DFT results

1. laurionite-type BaHOCl (010), 7.1 Å thick: PET-OMAD-S (machine-learned potential) surface energy 0.28 J/m²
2. silver sulfide (AgS2) in No. 13, neutral V_{S} (site 2 of 2), in the sulfur-rich limit, using a cell of 24 atoms: MACE-MPA-0+D3(BJ) (machine-learned potential) formation energy 1.10 eV
3. Fe2SrPAs in No. 107, neutral V_{Fe}, pure-element reservoirs, 25-atom supercell: PBEsol formation energy 1.17 eV
4. yttrium platinum germanide (YPt2Ge) in No. 194, (10-10)-oriented surface, 15.0 Å thick: HSE06 work function 3.68 eV
5. Sn4ZrS7Se3 in No. 156, neutral Se_{Sn} (site 1 of 4), 45-atom host supercell: r2SCAN0 computed widest gap near the Fermi level 2.170 eV, computed gap between filled and empty levels 2.170 eV
6. BiSbP2Te6 in No. 8: HSE06+D3(BJ) (remark: doubtful: it includes the strain energy of another functional's geometry) energy of mixing from SbPTe3 and BiPTe3 in the C2/m structure 0.869 meV/atom
7. L21 InCu2Nd: PBEsol+SOC density of states within about 0.2 eV of the Fermi level 1.757 states/eV per atom, largest spin moment on one atom 2.927 μB, largest orbital moment on one atom, in size 2.509 μB
8. Zr2AgIn in P4/mmm: HSE06 (remark: doubtful: it includes the strain energy of another functional's geometry) formation energy -0.19 eV per atom
9. LiAg3I4 in I-42m, neutral Ag vacancy (site 1 of 2), 32-atom cell, from the pure elements: optB88-vdW (remark: doubtful: it includes the strain energy of another functional's geometry) formation energy 0.67 eV
10. Sc-Ni-Sn compound Sc5Ni2Sn in No. 69, Co_{Ni}, sublattice concentration 1/8: r2SCAN substitution energy 0.56 eV
11. Ti-V-Al compound TiVAl2, film, in (100) orientation,, ~8 Å slab cut parallel to {110} of the tetragonal parent structure, with Tl occupying the outermost Al sites: PBEsol mean distance to the nearest neighbour 2.701 Å, height between the outermost atoms 6.525 Å, distance from a replaced site to the nearest atom of the rest of the film 2.781 Å
12. ordered SrPd2Ge1.5Si0.5 in No. 115, neutral Ge_{Pd} (site 2 of 3), pure-element reservoirs, 30-atom supercell: PBEsol formation energy 0.61 eV
13. La2Pd2Te in P4/mbm: MACE-MPA-0 (machine-learned potential) shear modulus (Hill average) 16.07 GPa, Young's modulus (Hill average) 44.08 GPa, elastic constant C11 75.98 GPa, elastic constant C12 50.53 GPa, elastic constant C13 40.64 GPa, elastic constant C33 100.2 GPa
14. HgCu2SiSSe3 (010) in No. 8, 4.0 Å thick: HISS computed band gap 2.49 eV
15. Zn3S2Te in No. 160, Al_{Zn} (next to 3 S and 1 Te), sublattice concentration 1/12: r2SCAN lattice constant a 4.023 Å, lattice constant c 29.29 Å, mean distance from the doped site to its 4 nearest neighbours 2.431 Å, change in volume per atom 1.603 %
16. Ga4As3Sb in Pmm2: HSE06 computed widest gap near the Fermi level 0.841 eV, computed gap between filled and empty levels 0.841 eV [experiment: GaAs0.75Sb0.25 (alloy, F-43m): band gap 1.08 eV (film, 300 K, photoemission)]
17. indium gallium antimonide (In4Ga3Sb7) in No. 146, neutral V_{Sb} (site 1 of 3), 28-atom host supercell: HSE06 (remark: doubtful) net spin moment of the cell 0.250 μB, largest spin moment on one atom 0.044 μB
18. ScNiAl2 in Cmcm, (001) surface, 13.3 Å film: r2SCAN+rVV10 work function 4.09 eV
19. Sr2CuO2Cl2 in I4/mmm, Te substituting for Cl, 1 in 10: r2SCAN lattice constant a 3.970 Å, lattice constant c 16.22 Å, mean distance from the doped site to its 14 nearest neighbours 3.405 Å, change in volume per atom 3.384 %
20. magnesium copper indium telluride (MgCuInTe3) in No. 8: PBEsol (remark: without LO-TO splitting) highest zone-center phonon frequency 259 cm⁻¹
21. Zr3RuRh2 in P-3m1, (10-10) surface, 11.9 Å film: rMS-RPBEl work function 3.48 eV
22. Ag-Zn compound AgZn4 in No. 139, (101)-oriented surface, 8.2 Å thick: vdW-DF work function 3.64 eV
23. Mg-Ag-In compound Mg4Ag3In in No. 123: HISS density of states within about 0.4 eV of the Fermi level 0.223 states/eV per atom
24. copper(II) tantalate (001) in No. 2, 17.8 Å thick: HSE12s (remark: not the ground state) largest spin moment on one atom 0.841 μB
25. AlPS4 in C2/m, sheet, 3 layers: r2SCAN+D4 computed band gap 2.53 eV
26. hexagonal terbium(III) oxide: PBEsol+SOC net magnetic moment 2.37 μB per atom
27. CaNb2O6 in C2/m, neutral O vacancy (site 1 of 3), 36-atom cell: DSH computed widest gap near the Fermi level 4.175 eV, computed gap between filled and empty levels 2.469 eV
28. Ru-Ir-Co compound Ru2IrCo4 in No. 160: PBEsol volume 12.0 Å³ per atom
29. MgGeAs2 in I-42d, Cu substituting for Mg, 1 in 8: BLYP+D3 computed widest gap near the Fermi level 0.501 eV, computed gap between filled and empty levels 0.000 eV
30. Ti2NbCN2 in I4mm, (100) surface, 6.1 Å film: r2SCAN work function 3.34 eV
31. GeSiCSn in C2: HSE06 computed band gap 0.97 eV
32. ordered Hf0.8Ti0.2N in No. 87: PBEsol elastic constant C33 622.3 GPa, elastic constant C44 131.5 GPa, Poisson's ratio (Hill average) 0.250, longitudinal speed of sound in a polycrystal 6.366 km/s, transverse speed of sound in a polycrystal 3.677 km/s, elastic Debye temperature 545.6 K